hybrid DFT (HSE06) run on RuTi₂Zr (P4mm) finished: Debye temperature (elastic) = 417.5 K
PET-OMat-S (machine-learned potential) run on MoN₆V₅ (P6̄2m) finished: elastic modulus C44 = 217.6 GPa, Poisson's ratio (Hill) = 0.220, longitudinal wave speed cL in a polycrystal = 9.986 km s⁻¹, transverse elastic wave velocity in the polycrystal = 5.984 km s⁻¹, Debye temperature (elastic) = 952.4 K
PET-OMAD-S (machine-learned potential) run on AgCs₃K₂Sb₂ (R3̄m), (0001) biaxial strain, ε = -4.5% finished: lowest ω_opt(Γ) (< 0 if imaginary) = 42.19 cm^-1
r2SCAN+SOC run on LaNO₂Y₂ (P3̄m1) finished: volume per atom = 15.2 Å³ per atom
PET-OMat-S (machine-learned potential) run on Pb₅Se₄Te (R3m) finished: ΔHf = -0.40 eV atom⁻¹
PBEsol+D3 run on BaMg2O3 (Immm) finished: theoretical Eg = 3.08 eV
DFT (r2SCAN) run on C₂SiTi₂W (P6₃mc) finished: density of electronic states g(E) within roughly 0.4 eV on either side of the Fermi level = 0.330 states/eV per atom
DFT (r2SCAN) run on AgSnGaF6 (P312), on the lattice of NaSnGaF6 (remark: without LO-TO splitting) finished: highest-frequency Γ mode without LO–TO splitting = 537 cm^-1